AlSb, doped with 10^18.5 cm⁻³ Ge, grown at 800 °C with anion share 0 by VASP (PBEsol) -> common logarithm of the number of holes per cubic centimeter 18.50, acceptor level above the valence band maximum 0.0287 eV, supersaturation Δμ -0.662 eV
crystal of BAs with beryllium doping of 10^19.42 per cm³, thermally annealed at 575 °C following 775 °C growth at anion share 0.5 under hydrogen at 10^−3 bar by HSE (25% exact exchange, 33% in cubic BN) defect energies in mass action -> common logarithm of the number of holes per cubic centimeter 19.42, supersaturation Δμ 0.324 eV
Cu2O doped to 10^18 cm⁻³ with nitrogen and grown at 700 °C with the anion chemical potential a fraction 1 of the way from the anion-poor to the anion-rich limit by our DFT code (r2SCAN) -> common logarithm of the number of holes per cubic centimeter 19.39, log10 of the compensating charge concentration in cm⁻³ 14.71, supersaturation Δμ 0.403 eV
crystal of AlP with cadmium doping of 10^16.4 per cm³, thermally annealed at 350 °C following 550 °C growth at anion share 0.8 under hydrogen at 10^−3.5 bar by our DFT code (r2SCAN) -> common logarithm of the number of holes per cubic centimeter 16.01, log₁₀ of the solubility C_sol in cm⁻³ 17.24, supersaturation Δμ -0.270 eV
GaAs with 30% AlAs, doped with 10^18 cm⁻³ Ge, grown at 800 °C with anion share 0.5 by VASP (PBEsol with hybrid band edges) -> common logarithm of the number of holes per cubic centimeter 16.01, supersaturation Δμ -0.331 eV
crystal of GaAs with zinc doping of 10^20.1 per cm³, thermally annealed at 400 °C following 700 °C growth at anion share 0.9 under hydrogen at 10^−1 bar by VASP (PBEsol) -> common logarithm of the number of holes per cubic centimeter 20.10, acceptor level above the valence band maximum 0.0212 eV, log₁₀ of the solubility C_sol in cm⁻³ 20.65, supersaturation Δμ -0.299 eV
InP doped to 10^15.4 cm⁻³ with magnesium and grown at 600 °C with the anion chemical potential a fraction 0.7 of the way from the anion-poor to the anion-rich limit by HSE (33% exact exchange) defect energies in mass action -> common logarithm of the number of holes per cubic centimeter 15.40
CuBr with 50% CuI, doped with 10^17.9 cm⁻³ Li, grown at 280 °C with anion share 1 by VASP (PBEsol with hybrid band edges) -> common logarithm of the number of holes per cubic centimeter 18.40, acceptor level above the valence band maximum 0.194 eV, log10 of the compensating charge concentration in cm⁻³ 18.24
BP with 40% BAs, doped with 10^16.8 cm⁻³ Be, grown at 900 °C with anion share 0 and 10^−3 bar of hydrogen, annealed at 575 °C by VASP (PBEsol with hybrid band edges) -> common logarithm of the number of holes per cubic centimeter 16.76, supersaturation Δμ -0.788 eV
4H-SiC, doped with 10^20.28 cm⁻³ Al, grown at 2200 °C with anion share 1 by our DFT code (r2SCAN) -> common logarithm of the number of holes per cubic centimeter 20.01, acceptor level above the valence band maximum 0.160 eV, log₁₀ of the solubility C_sol in cm⁻³ 20.65, supersaturation Δμ -0.385 eV
Zn-doped CuInSe2 (10^15 cm⁻³) grown at 350 °C with an anion share of 1 and a Cu share of 0.9 by VASP (PBEsol) -> common logarithm of the number of holes per cubic centimeter 20.72, acceptor level above the valence band maximum 0.0386 eV, log10 of the compensating charge concentration in cm⁻³ 18.32, supersaturation Δμ -0.773 eV
crystal of SnS with sodium doping of 10^19.7 per cm³, thermally annealed at 350 °C following 500 °C growth at anion share 1 under hydrogen at 10^−4 bar by our DFT code (r2SCAN) (remark: hydrogen from H2 or its compound with the anion, whichever gives it the lower chemical potential) -> common logarithm of the number of holes per cubic centimeter 20.10, log10 of the compensating charge concentration in cm⁻³ 13.71, log₁₀ of the solubility C_sol in cm⁻³ 20.48, supersaturation Δμ -0.234 eV
Si:B ([B] = 10^19.82 cm⁻³) grown at 1200 °C by VASP (PBEsol with hybrid band edges) -> common logarithm of the number of holes per cubic centimeter 19.82, acceptor level above the valence band maximum 0.0274 eV, supersaturation Δμ -0.0736 eV
crystal of GaP with zinc doping of 10^19.6 per cm³, thermally annealed at 500 °C following 1000 °C growth at anion share 0.55 under hydrogen at 10^−2 bar by VASP (PBEsol with hybrid band edges) -> common logarithm of the number of holes per cubic centimeter 19.41, log10 of the compensating charge concentration in cm⁻³ 18.79, supersaturation Δμ -0.107 eV
crystal of GaAs with beryllium doping of 10^18.5 per cm³, thermally annealed at 550 °C following 1000 °C growth at anion share 0.57 under hydrogen at 10^−1 bar by VASP (PBEsol with hybrid band edges) -> common logarithm of the number of holes per cubic centimeter 18.50, log10 of the compensating charge concentration in cm⁻³ 15.99, supersaturation Δμ -0.971 eV
MoS2-based alloy (WS2 fraction: 45%, dopant: Nb, doping level: 10^20.7/cm³, growth temp.: 900 °C, anion share: 0.8) by VASP (PBEsol with hybrid band edges) -> common logarithm of the number of holes per cubic centimeter 20.70, acceptor level above the valence band maximum 0.181 eV, log₁₀ of the solubility C_sol in cm⁻³ 20.44, supersaturation Δμ 0.246 eV
SnSe with 20% SnS, doped with 10^18.8 cm⁻³ Na, grown at 400 °C with anion share 1 by VASP (PBEsol with hybrid band edges) -> common logarithm of the number of holes per cubic centimeter 18.90, log10 of the compensating charge concentration in cm⁻³ 12.39, supersaturation Δμ -0.282 eV
ZnTe doped to 10^19.5 cm⁻³ with lithium and grown at 1000 °C with the anion chemical potential a fraction 1 of the way from the anion-poor to the anion-rich limit by HSE (33% exact exchange) defect energies with mass action -> common logarithm of the number of holes per cubic centimeter 19.39, supersaturation Δμ -0.226 eV
Ge:Ga ([Ga] = 10^16.1 cm⁻³) grown at 580 °C by VASP (PBEsol with hybrid band edges) -> common logarithm of the number of holes per cubic centimeter 16.10, acceptor level above the valence band maximum 0.00817 eV
Si, doped with 10^18.7 cm⁻³ B and 10^19.5 cm⁻³ Sn, grown at 1200 °C by VASP (PBEsol) -> common logarithm of the number of holes per cubic centimeter 18.70, log10 of the compensating charge concentration in cm⁻³ 13.04, log₁₀ of the solubility C_sol in cm⁻³ 20.23, supersaturation Δμ -0.299 eV
SnO doped to 10^17 cm⁻³ with sodium and grown at 295 °C with the anion chemical potential a fraction 1 of the way from the anion-poor to the anion-rich limit by our DFT code (r2SCAN) -> common logarithm of the number of holes per cubic centimeter 19.35, acceptor level above the valence band maximum 0.0606 eV, log₁₀ of the solubility C_sol in cm⁻³ 19.11, supersaturation Δμ -0.262 eV
WSe2 doped to 10^20 cm⁻³ with niobium and grown at 1100 °C with the anion chemical potential a fraction 0.9 of the way from the anion-poor to the anion-rich limit by our DFT code (r2SCAN) -> common logarithm of the number of holes per cubic centimeter 20.00, log₁₀ of the solubility C_sol in cm⁻³ 20.80, supersaturation Δμ -0.470 eV
aluminum-doped 4H-SiC with a doping concentration of 10^17.8 cm⁻³, annealed at 1200 °C after growth at 1450 °C, an anion share of 1 and a hydrogen pressure of 10^−1 bar by HSE06 defect energies in mass action (remark: hydrogen from H2 or its compound with the anion, whichever gives it the lower chemical potential) -> common logarithm of the number of holes per cubic centimeter 16.91, supersaturation Δμ -0.904 eV
InAs with 47% GaAs, doped with 10^18.55 cm⁻³ Cd, grown at 800 °C with anion share 0.2 and 10^−1 bar of hydrogen, annealed at 400 °C by HSE (33% exact exchange) defect energies in mass action -> common logarithm of the number of holes per cubic centimeter 18.43, log10 of the compensating charge concentration in cm⁻³ 14.18, supersaturation Δμ -0.0898 eV